Crystal  Space group  Case  Functional  Remark  Result
rhombohedral MgScAlO4  R3m  -  DFT-r2SCAN  -  E_f(V_O) at the surface 6.13 eV
Ba3In4Bi4  C2/m  neutral In vacancy, In-rich  r²SCAN+rVV10  -  E_f 1.79 eV
(1 0 0) monoclinic Sc2Zr surface  C2/m  -  DFT-r2SCAN  -  r²SCAN adsorption energy of O -3.646 eV
rhombohedral KDyS2  R-3m  -  G0W0@r²SCAN  4f levels left out  computed Eg^QP (G₀W₀) 4.04 eV
(0 1 0) orthorhombic Pt2PdSi surface  Cmcm  -  DFT-r2SCAN  -  surface energy 1.55 J/m^2
triclinic Mg4Ti5TaO16  P1  -  DFT-r2SCAN  -  shear modulus G 66 GPa; Young's modulus E 169 GPa
SnGeO4  P2/c  -  DFT-HSE06  -  computed Eg 3.62 eV
trigonal YAlTeO6  P-31c  -  DFT-HSE06  -  computed Eg 5.71 eV